DFT results

Within GGA-PBE, ZrMoN₂ (P-6m2, no. 187) is found to have a density of electronic states g(E) within roughly 0.2 eV on either side of the Fermi level of 0.254 states/eV per atom and an average vF of 2.538 10⁵ m/s. Within MACE-MPA-0 (machine-learned potential), rock-salt magnesium monosulfide (biaxially strained by -1.5% in the (001) plane) is found to have an E_strained − E_unstrained of 3.908 meV per atom and an average in-plane stress (tensile positive) of -2.469 GPa. In4Ga2As3Sb3 (C2) was studied in r²SCAN (remark: doubtful: the gap is so narrow that the bands may be crossed or inverted), where its theoretical min. direct gap equals 0.060 eV. Within GGA-PBE, a sheet of ReTe2 is found to have a mean nearest-neighbour (NN) spacing of 2.705 Å, a distance between the outermost atomic planes of 3.302 Å, a lattice parameter a of 3.711 Å and an average distance from the Re site to its 6 nearest neighbors of 2.705 Å. Within GGA-PBE, InAl₃O₆ (R3, no. 146) (biaxially strained by +0.8% in the (0001) plane) (remark: doubtful) is found to have a hole eff. mass (directional harmonic avg.) of 3.617 m_e. Within SevenNet-l3i5 (machine-learned potential), Ru2Cu3Al3 (P-6m2) is found to have a frequency of the lowest Γ-point optical mode (negative values denote imaginary frequencies) of -74.15 cm-1. Al₂TeSe (P6₃mc, no. 186) was studied in r2SCAN+D3(BJ), where its volumetric mass density equals 3.861 g/cc, its mean nearest-neighbour (NN) spacing equals 2.544 Å, its lattice parameter a equals 3.912 Å, its c-axis lattice parameter equals 16.91 Å and its average distance from the Al site to its 4 nearest neighbors equals 2.560 Å. Within PET-MAD-S 1.6 (machine-learned potential), SnSi₁₁ (C222, no. 21) (biaxially strained by -1.5% in the (001) plane) is found to have a mean atomic volume of 16.1 Å³/atom. Hf₂CoNi₃Si₄ (C222, no. 21) (biaxially strained by -0.75% in the (100) plane) was studied in SevenNet-l3i5 (machine-learned potential), where its mean atomic volume equals 13.5 Å³/atom. Pb₆CdZnSe₈ (P2/m, no. 10) (biaxially strained by +3% in the (001) plane) was studied in GGA-PBE, where its mean atomic volume equals 29.2 Å³/atom. Within PET-MAD-S 1.6 (machine-learned potential), Ti₃P₂S₃ (P-62m, no. 189) is found to have a mean atomic volume of 17.1 Å³/atom. MnOsPtGa (F-43m) was studied in PET-OMat-S (machine-learned potential) (remark: not the ground state), where its mean atomic volume equals 14.4 Å³/atom. CaFe2O4 (Pnma) was studied in PBE+U, where its formation enthalpy equals -2.21 eV atom⁻¹. In the lab, it shows a formation enthalpy of -363.47 kcal/mol (single crystal, 298 K). Within GGA-PBEsol, Pb₂MgS₂Se (P-3m1, no. 164) (biaxially strained by +3% in the (0001) plane) is found to have a mean atomic volume of 24.4 Å³/atom. Within r²SCAN, Co2PtPd (Pmmm) (spins ferromagnetic) is found to have a mean atomic volume of 13.3 Å³/atom. Co₃Ni₃Cd₂C₂ (P4mm, no. 99) was studied in GGA-PBE, where its formation enthalpy equals 0.06 eV atom⁻¹.